DFT results

When K₂SrBe₂Cl₈ in R3̄m is calculated with r²SCAN, the in-plane (ab) hole effective mass is 3.5 m0 and the hole effective mass along c is 7.0 m0.

We ran r²SCAN+rVV10 on C₁₈H₁₀F₂N₂O in P1̄ and found that its hole effective mass along a direction 15° from [011] is 5.2 m0, its hole effective mass along a direction 26° from [11̄0] is 20 m0 and its hole effective mass along a direction 7° from [111̄] is 46 m0.

We ran r²SCAN+rVV10 on K2MgSnPo4 in I-42m and found that its in-plane (ab) hole effective mass is 0.65 m0 and its hole effective mass along c is 0.72 m0.

We ran r²SCAN on melilite-type Ba₂CuGe₂O₇ and found that its in-plane (ab) hole effective mass is 7.8 m0.

When Rb₂Li₂HfSe₄ in C2/m is calculated with r²SCAN+rVV10, the hole effective mass along b is 0.30 m0, the effective hole mass along a direction 2° from the a axis is 1.3 m0 and the effective mass of holes at 2° to the ab-plane normal is 40 m0.

We ran r²SCAN+rVV10 on PaOSBr in R3m and found that its in-plane (ab) hole effective mass is 1.3 m0 and its hole effective mass along c is 2.9 m0.

When C26H39Cl2N2O4Sc in C2 is calculated with r²SCAN+rVV10, the hole effective mass along b is 17 m0 and the effective mass of holes in the a direction is 28 m0.

When Y₂Ti₂O₇ in Cmc2₁ is calculated with r²SCAN, the effective mass of holes in the a direction is 4.2 m0, the hole effective mass along b is 6.6 m0 and the hole effective mass along c is 8.3 m0.

We ran r²SCAN+rVV10 on LaPdBr in P3̄m1 and found that its in-plane (ab) hole effective mass is 1.4 m0 and its hole effective mass along c is 6.6 m0.

When C₄H₅GdN₂O₇S in P2₁/c is calculated with r²SCAN+rVV10, the hole effective mass along b is 1.3 m0 and the hole effective mass along c is 2.8 m0.

We ran r²SCAN+rVV10 on C₄H₆O₄Zn in P2₁/c and found that its hole effective mass along c is 1.8 m0 and its hole effective mass along b is 26 m0.

We ran r²SCAN+rVV10 on Rb₃NpPu₂S₆ in C2/m and found that its effective mass of holes in the a direction is 1.1 m0, its hole effective mass along b is 1.7 m0 and its hole effective mass mh* normal to the (001) plane is 43 m0.

When CaNi₂O₄ in C2/c is calculated with r²SCAN+U, the hole effective mass along a direction 17° from [101] is 1.9 m0, the hole effective mass along b is 3.0 m0 and the hole effective mass along a direction 2° from [101̄] is 3.9 m0.

When AcIClF in R3m is calculated with r²SCAN+rVV10, the in-plane (ab) hole effective mass is 1.2 m0 and the hole effective mass along c is 43 m0.

When SrThBr₆ in Pmma is calculated with r²SCAN+rVV10, the effective mass of holes in the a direction is 1.6 m0, the hole effective mass along b is 2.4 m0 and the hole effective mass along c is 10 m0.

We ran r²SCAN+rVV10 on NaTaOCl₄ in C2 and found that its hole effective mass along c is 1.2 m0, its effective mass of holes normal to the (100) plane is 11 m0 and its hole effective mass along b is 35 m0.

When Cu2RhTeO6 in P-1 is calculated with r²SCAN, the effective hole mass along a direction 11° from the a axis is 2.7 m0, the effective mass of holes at 19° to the ab-plane normal is 6.5 m0 and the hole effective mass at 21° from the b axis is 11 m0.

We ran r²SCAN+U on Mg₄FeO₅ in P1̄ and found that its hole effective mass along a direction 5° from [101] is 11 m0 and its hole effective mass along a direction 29° from [110] is 16 m0.

When C₁₆H₃₈Br₂N₂O₂ in P1̄ is calculated with r²SCAN+rVV10, the hole effective mass along a direction 13° from [011] is 4.7 m0 and the hole effective mass along a direction 17° from [011̄] is 10 m0.

We ran r²SCAN+rVV10 on Li₂TeI₆ in R3̄ and found that its in-plane (ab) hole effective mass is 1.7 m0 and its hole effective mass along c is 2.2 m0.

We ran r²SCAN+rVV10 on Cs2Cd2Te2S in C2/m and found that its hole effective mass along b is 0.38 m0, its effective mass of holes at 10° to the ab-plane normal is 2.0 m0 and its effective hole mass along a direction 10° from the a axis is 3.7 m0.

When NaCoHfS₃ in P2₁/m is calculated with r²SCAN, the hole effective mass along b is 0.96 m0, the hole effective mass along a direction 6° from [101̄] is 2.7 m0 and the mh* along [101] is 6.3 m0.

When CrOCl in Pmmn is calculated with r²SCAN+U+rVV10, the hole effective mass along b is 0.58 m0, the hole effective mass along c is 2.3 m0 and the effective mass of holes in the a direction is 2.7 m0.

When Na₃Lu(CO₃)₃ in Ama2 is calculated with r²SCAN, the effective mass of holes in the a direction is 1.8 m0, the hole effective mass along c is 4.7 m0 and the hole effective mass along b is 7.2 m0.

When KNa4BiO5 in C2/m is calculated with r²SCAN, the m* of holes at 3° from the c-axis is 1.9 m0, the hole eff. mass (3° from bc-plane normal) is 8.4 m0 and the hole effective mass along b is 40 m0.

When Li₃AsO₄·8H₂O in P1 is calculated with r²SCAN+rVV10, the m* of holes at 6° from the c-axis is 18 m0 and the hole effective mass along a direction 6° from [11̄0] is 42 m0.

We ran r²SCAN+rVV10 on C13H9ClN2O2 in P21 and found that its hole effective mass along b is 3.6 m0 and its effective mass of holes in the a direction is 7.1 m0.

When CaHBr in Cmcm is calculated with r²SCAN+rVV10, the effective mass of holes in the a direction is 3.7 m0, the hole effective mass along c is 3.9 m0 and the hole effective mass along b is 14 m0.

When C16H13FO3S in P-1 is calculated with r²SCAN+rVV10, the effective mass of holes in the a direction is 7.4 m0 and the effective mass of holes at 3° to the ab-plane normal is 18 m0.

We ran r²SCAN on K₂Hg₂TeO₆ in C2/m and found that its hole effective mass along b is 2.5 m0, its effective hole mass along a direction 7° from the a axis is 8.3 m0 and its effective mass of holes at 7° to the ab-plane normal is 40 m0.

When Rb₃Mg₂SnBr₉ in P3̄m1 is calculated with r²SCAN+rVV10, the in-plane (ab) hole effective mass is 1.1 m0 and the hole effective mass along c is 11 m0.

We ran r²SCAN on AmTiSbO₆ in P312 and found that its in-plane (ab) hole effective mass is 8.7 m0 and its hole effective mass along c is 8.2 m0.